DFT results

PBEsol on HSE06 geometries run on HZO in Pc, nitrogen-on-oxygen substitution, polar orthorhombic phase, Hf and Zr in alternate (001) planes, charge +2, spin 1/2, on the O site with 2 Hf and 1 Zr at a mean 2.11 Å, about C1 symmetry, nucleus: Zr with 6 O at 2.05 to 2.23 Å and 1 N at 2.22 Å, 2.22 Å from the atom with the most spin (remark: the isotropic part is numerically unsure by about 3 MHz; the isotropic part lacks core polarization) finished: a_iso(⁹¹Zr) = 5.99 MHz
rev-vdW-DF2 run on elementary reaction NH3* + I* → NH2* + HI* on ε-TaN(10-11) with N termination finished: breaking N-H bond distance at the TS = 1.67 Å, transition-state H–I distance for the bond being formed = 1.77 Å, magnitude of the TS imaginary frequency with the slab atoms held fixed = 528 cm⁻¹, q_ads(TS), net Bader charge = -0.56 e, zero-point vibrational energy correction to the forward reaction barrier = -0.21 eV
rev-vdW-DF2 run on a single Pt adatom on bare β-Mo2N(001) finished: nearest-neighbour distance to Mo at the saddle point for the most facile hop = 2.39 Å, zTS − z_top(clean) for the lowest-barrier hop = 1.90 Å, Bader charge at the saddle point of the lowest-barrier hop = -0.60 e, absolute value of the Hirshfeld-projected spin moment on the adatom, easiest-hop TS = 0.00 μ_B
RPBE//rev-vdW-DF2 run on dissociation of CH2N* into HCN* and H* on Si-terminated hexagonal MoSi2(10-11) (remark: not checked against measurements) finished: reaction energy relative to isolated adsorbed species, without coadsorbate interactions = -0.08 eV
transition-state theory on rev-vdW-DF2//r2SCAN+rVV10 run on bare Ru(0001) slab, tricarbonyl(trimethylenemethane)ruthenium adsorbed on a full inhibitor layer of acetylacetone (enol) (bound by Hacac → C5H7O2* + ½ H2; 2.5 per nm²), less one molecule per cell,, 1.57 nm² supercell, gas pressure 10 Pa (remark: not checked against measurements; it binds more strongly between the inhibitors; with estimated vibrations) finished: log₁₀ of the equilibrium fractional surface coverage of the undissociated molecule at 250 °C, reactions excluded = -8.4
LDA on r2SCAN+rVV10 geometries run on shorted thin-film capacitor of wurtzite-structured Al0.75Sc0.25N(0001) with Zr-terminated ZrN(111) as top and bottom electrodes, thickness = 8 cation planes, lower-concentration cation in ordered zigzag chains, misfit strain applied to the rock-salt ZrN electrodes, abrupt interfaces and a single domain assumed (remark: not checked against measurements; a band edge is near the Fermi level in r2SCAN+rVV10, so carriers may spill into the film) finished: out-of-plane E-field in the film (negative if depolarizing) = 5.9 MV/cm
a collision-limit estimate on ωB97M-V//PBE0-D3(BJ) run on gas-phase reaction In(triaz)3 → In(triaz)2 + triaz, triaz: 1,3-diisopropyltriazenido (remark: not checked against measurements) finished: upper bound on log10(k∞/s⁻¹) at 200 °C = -14.8, upper bound on log10(k∞/s⁻¹) at 300 °C = -8.1, upper bound on log10(k∞/s⁻¹) at 400 °C = -3.4
transition-state theory on PBE0-D3(BJ) run on gas-phase reaction PH2Et → PH3 + C2H4 (remark: not checked against measurements) finished: log10 of the high-pressure-limit unimolecular rate constant k∞ in s⁻¹ at 200 °C = -18.2, log10 of the high-pressure-limit unimolecular rate constant k∞ in s⁻¹ at 300 °C = -12.6, log10 of the high-pressure-limit unimolecular rate constant k∞ in s⁻¹ at 400 °C = -8.7